Crystal	Symmetry	Functional	Remark	Enthalpy of mixing ΔH_mix from the Amm2 end members Co2RhNi2Al5 and Co2RhAg2Al5 [meV/atom]
Co2RhNiAgAl5	Amm2	MACE-MPA-0 (machine-learned potential)	doubtful: the cell and its end members may not have kept one structure	15.48